Simulation summary

DD-r2SCAN predicts that Os on Hf's site in monoclinic HfO2 in P21/c (net spin 1 μB at charge -1 and 0 μB at charge -2) (remark: such barriers missed their lab check, and real ones can be far lower) has a classical barrier to electron trapping by the defect in charge state -1, from configuration-coordinate curves of 0.06 eV and a Marcus-theory energy barrier to electron capture, initial charge -1 of 0.02 eV.